DFT results

DD-RSH-CAM gives B substituting for O in bixbyite scandium oxide (remark: an unsure finite-size correction; the host's gap may be too wide) a charge-state transition level (+4/+5) referenced to the VBM of 3.80 eV and a charge-state transition level (+4/+5) under the CBM of 3.48 eV.
HSE06 hybrid DFT gives Ba substituting for C in 4H-silicon carbide in P63mc (Wyckoff 2b site, 4-fold coordinated by Si, mean neighbour distance 1.88 Å) (remark: an unsure finite-size correction; a charge may not be stable; the host's gap may be too narrow) a charge-state transition level (+4/+5) referenced to the VBM of 0.55 eV and a charge-state transition level (+4/+5) under the CBM of 2.59 eV.
HSE06 + a hydrogenic model with r2SCAN's band mass predicts that a Zn interstitial defect in cubic strontium titanate (remark: a lower state may be missing; the host's gap is unsure; this method missed its lab check) has a charge-state transition level (+1/+2) referenced to the VBM of 3.33 eV, a charge-state transition level (+1/+2) under the CBM of 0.00 eV, a charge-state transition level (0/+1) referenced to the VBM of 3.33 eV and a charge-state transition level (0/+1) under the CBM of 0.00 eV.
HSE06 hybrid DFT gives N on O's site in amorphous In-Ga-Zn oxide (In:Ga:Zn = 10:1:1) (at an O site originally bonded to In at 2.15 Å, In at 2.15 Å, In at 2.21 Å, In at 2.21 Å) (remark: a learned potential made the glass; not checked against measurements, and a related check on crystals missed; one site in one model) a charge-state transition level (-1/+1) referenced to the VBM of 1.08 eV.
dielectric-dependent range-separated hybrid r2SCAN gives substitutional Si on the W site in freestanding WSi2N4 monolayer (remark: such values missed their lab check) a charge-state transition level (0/+1) referenced to the VBM of 0.43 eV, a charge-state transition level (0/+1) under the CBM of 2.83 eV, a (+1/0) transition level referenced to vacuum of -5.36 eV, a charge-state transition level (-1/0) referenced to the VBM of 1.40 eV, a charge-state transition level (-1/0) under the CBM of 1.86 eV and a (0/-1) transition level referenced to vacuum of -4.39 eV.
HSE06 hybrid DFT gives Ge substituting for Cd in zincblende cadmium sulfide in F-43m a charge-state transition level (0/+2) referenced to the VBM of 1.50 eV and a charge-state transition level (0/+2) under the CBM of 0.61 eV.
DD-r2SCAN predicts that F on O's site next to a vacancy of O in theta-Al2O3 in C2/m (in its lowest form at each charge) (remark: its two charges lie on unlike sites or axes; not checked against measurements) has a charge-state transition level (-1/0) referenced to the VBM of 7.38 eV, a shift per unit pressure of the (0/-1) defect level measured from the valence band edge, E_T − E_V of 11 meV/GPa and a shift per unit pressure of the (0/-1) trap depth measured from the conduction band edge, E_C − E_T of 34 meV/GPa.
HSE06 hybrid DFT gives O interstitial in amorphous In-Ga-Zn-O (In:Ga:Zn = 2:1:1) (site where it relaxes to a peroxide ion in the 0 charge state, with one O coordinated to In at 2.12 and 2.22 Å and the other to Zn at 2.01 Å and In at 2.16 Å) (remark: a learned potential made the glass; not checked against measurements, and a related check on crystals missed; one site in one model) a charge-state transition level (-2/0) referenced to the VBM of 1.92 eV.